Crystal	Case	Theory	Remark	log10 of the equilibrium fractional coverage by the intact molecule at 250 °C, ignoring reactions
bare Cu(110)	bis(ethylcyclopentadienyl)ruthenium adsorbed on a full inhibitor layer of (dimethylamino)trimethylsilane (bound by SiMe3(NMe2) → SiC5H14N* + ½ H2; 1.9 per nm²), less one molecule per cell,, 1.08 nm² cell, gas at 10 Pa	transition-state theory on optB88-vdW//r2SCAN+rVV10	not checked against measurements; with estimated vibrations	-0.1